Calculated properties

1. Co2InSb (C2/m, No. 12): MACE-MPA-0 (machine-learned potential) (remark: without LO-TO splitting) maximum zone-center phonon frequency (no LO-TO splitting) 226 cm^-1
2. VNiSi (F-43m): DFT (PBEsol) (remark: without LO-TO splitting) maximum zone-center phonon frequency (no LO-TO splitting) 337 cm^-1
3. CoNi3B2 (Fmm2, No. 42): PET-OMat-S (machine-learned potential) (remark: without LO-TO splitting) maximum zone-center phonon frequency (no LO-TO splitting) 492 cm^-1
4. Sn2NBr (Pmn21): PBE+D3(BJ) (remark: without LO-TO splitting) maximum zone-center phonon frequency (no LO-TO splitting) 499 cm^-1
5. CoPtNi (P2/m, No. 10): PET-OMat-S (machine-learned potential) (remark: without LO-TO splitting) maximum zone-center phonon frequency (no LO-TO splitting) 258 cm^-1
6. La4BiSb (I4mm): PET-MAD-S 1.6 (machine-learned potential) (remark: without LO-TO splitting) maximum zone-center phonon frequency (no LO-TO splitting) 117 cm^-1
7. Cd2Zn3S4Se (R3m, No. 160): Stillinger-Weber (force field) (remark: without LO-TO splitting) maximum zone-center phonon frequency (no LO-TO splitting) 449 cm^-1
8. NiCu2Al (R-3m, No. 166): MACE-MPA-0 (machine-learned potential) (remark: without LO-TO splitting) maximum zone-center phonon frequency (no LO-TO splitting) 314 cm^-1
9. Fe2Ni3 (C2/m, No. 12): EAM (force field) (remark: without LO-TO splitting) maximum zone-center phonon frequency (no LO-TO splitting) 420 cm^-1
10. ZrSiC2 (P6_3mc, No. 186): DFT (PBE) (remark: without LO-TO splitting) maximum zone-center phonon frequency (no LO-TO splitting) 808 cm^-1
11. CdInAlO4 (R3m, No. 160): DFT (PBEsol) (remark: without LO-TO splitting) maximum zone-center phonon frequency (no LO-TO splitting) 672 cm^-1
12. NiCuAl3 (P3m1): SevenNet-l3i5 (machine-learned potential) (remark: without LO-TO splitting) maximum zone-center phonon frequency (no LO-TO splitting) 367 cm^-1